First-principles data

Mg2Cd3STe4 (R3m) was studied in mBJ, where its calculated band gap equals 2.0 eV.